[LAK on r²SCAN geometries] amorphous InGaZnO4 of low density (5.53 g/cm³), Ga atom (bonded to 4 O; 3.13 Å from the defect) at interstitial H (charge -1; as a hydroxyl; nearest metals In at 2.6 Å, In at 2.7 Å, In at 2.9 Å, Ga at 3.1 Å and In at 3.3 Å) (remark: such values missed their lab check; a learned potential made the glass; metals trap two of the electrons, and in HSE06 such forms are almost never as stable as charge +1): C_Q(⁷¹Ga) = 15.8 MHz
[r²SCAN+rVV10] a-SiO2 surface at a coverage of 4.1 OH/nm², band of the torsion of OH bonded to Si (one mode per cell) at the reacting site before the step O-SiHCl2* + H2O → O-SiHCl(OH)* + HCl (earlier: SiHCl3 binds at O-H and loses Cl as HCl), lateral cell size 1.5 nm² (remark: not checked against measurements; one small patch, and a learned potential made the glass; less sure, as it couples to atoms that were held): out-of-plane IR intensity per cell = 8.8 km/mol